With r²SCAN with HSE06 band edges, we obtain for Ce on Li's site in ferroelectric LiTaO3 in R3c (remark: a further charge may be stable; not checked against measurements) a highest stable charge of 3 e and a lowest stable charge of 0.00 e.

Calculations on iron replacing zinc in ordered Mg0.25Zn0.75Se in P-43m (an ordered alloy) with DD-RSH-CAM (remark: this method missed its lab check) yield a highest stable charge of 1 e and a lowest stable charge of 0.00 e.

With HSE06, we obtain for nitrogen replacing selenium in rock salt PbSe (remark: this method missed its lab check) a highest stable charge of 0.00 e and a lowest stable charge of -1 e.

With HSE06, we obtain for lead replacing beryllium in wurtzite BeO (remark: a further charge may be stable) a highest stable charge of 2 e and a lowest stable charge of -4 e.

With r²SCAN with HSE06 band edges, we obtain for zinc replacing aluminum in ordered In0.25Al0.75P in P-43m (an ordered alloy) (remark: this method missed its lab check) a highest stable charge of 1 e and a lowest stable charge of -1 e.

Calculations on the iron interstitial in luzonite-type Ga0.75Al0.25As (an ordered alloy) with r²SCAN with HSE06 band edges (remark: a lower state may be missing; a further charge may be stable; a charge may not be stable) yield a highest stable charge of 2 e.

Calculations on silver replacing dysprosium in Dy2O3 in Ia-3 (on the 8a site with 6 O neighbours at a mean 2.28 Å) with DD-RSH-CAM yield a highest stable charge of 2 e and a lowest stable charge of -2 e.

With r²SCAN+rVV10 with HSE06 band edges, we obtain for Be on As's site in monoclinic As2Se3 in P21/c (on the 4e site with 3 Se neighbours at a mean 2.42 Å) (remark: this method missed its lab check) a highest stable charge of 1 e and a lowest stable charge of -1 e.